| compound | space group | system | method | remark | result |
|---|---|---|---|---|---|
| NbOBrI2 | No. 5 | neutral O vacancy (V_O), 30 atoms per supercell | optPBE-vdW | - | total magnetic moment per cell 2 Bohr magnetons |
| Al3BP3As | No. 25 | substitutional Si impurity at the P site (Si_P) (next to 2 Al and 2 B), 1 in every 12 substituted | SevenNet-l3i5 (machine-learned potential) | - | substitution energy 1.06 eV |
| ZrTa2Ir9 | No. 123 | neutral Ir vacancy (V_Ir) (site 4 of 4), 24-atom supercell, referenced to the pure elements | r2SCAN+SOC | - | E_f 3.08 eV |
| CuFeBr3I | P1 | Se substituting for Br (site 2 of 3), 1 in 12 | BEEF-vdW | doubtful: it includes the strain energy of another functional's geometry | substitution energy 1.49 eV |
| Ba2SrCr2O8 | No. 160 | neutral Cr vacancy (V_Cr) (site 1 of 2), 26-atom supercell, referenced to the pure elements | PBEsol | - | E_f 11.10 eV |
| LiSrBi | No. 62 | (100) facet, 4.0-Å-thick slab | WC | - | VBM depth below vacuum 2.79 eV |
| Mn6Sn2CN | C2/m | - | PBEsol | - | bulk elastic modulus 160 GPa |
| IrRhNi2 | No. 119 | - | BEEF-vdW | - | average DOS within approximately ±0.4 eV of the Fermi level 1.494 states/eV per atom |
| Pt3Ni4 | No. 71 | (010) facet, 8.9-Å-thick slab | r2SCAN | - | computed band-gap energy 0.00 eV |
| Ca2ScBiO6 | No. 14 | substitutional Sb impurity at the Bi site (Sb_Bi), 1 in every 4 substituted | PBEsol | - | substitution energy -2.46 eV |
| Sc2InAlN4 | No. 123 | (110) facet, 11.1-Å-thick slab | r2SCAN | - | electron affinity (EA) 3.17 eV |
| ζ′-Au5Sn | - | (10-10) facet, 4.4-Å-thick slab | r2SCAN | doubtful: it includes the strain energy of another functional's geometry | surface energy σ 0.79 J m⁻² |